| Crystal | Space group | System | Method | Remark | Result |
|---|---|---|---|---|---|
| clean GaN(10-10) surface | - | ordered monolayer of the amine C12H27N (R-NH2 → RNH2*, R = dodecyl), 4.06 molecules/nm², 2 per cell | rev-vdW-DF2 | this kind of calculation missed its lab check; protons moved, so the layer isn't quite the equation's product | monolayer thickness (from the uncoated surface's top atom to the molecules', not counting H) 12.3 Å |
| zincblende indium monophosphide | F-43m | pair made of antisite phosphorus on the indium sublattice and substitutional carbon on the phosphorus site (P_In–C_P), charge -1, C3v symmetry, local vibrational mode: the highest of 6, mainly a stretch of P-C | RPBE at r²SCAN's lattice | - | harmonic wavenumber (64-site cell, one k-point) 717 cm-1 |